At the r2SCAN+rVV10 level, Pt2BiTe (space group P-3m1) shows a d_NN(Pt–Te) of 2.67 Å, a Pt–Pt nearest-neighbor distance of 2.72 Å and a d_NN(Pt–Bi) of 2.73 Å. According to r2SCAN+rVV10, rhombohedral AgCaSeBr (space group R-3m) has an energy separation between the two highest valence bands of 0.00 eV. According to r²SCAN, tetragonal Ir3RhY4 (space group P4/mmm) has a Bader partial charge averaged over Y sites of 1.68 e, a Bader partial charge averaged over Rh sites of -1.36 e and a Bader partial charge averaged over Ir sites of -1.78 e. At the r²SCAN level, NiAu3 (space group I4/mmm) shows a ρλ along the worst axis of 11.8 ×10⁻¹⁶ Ω m².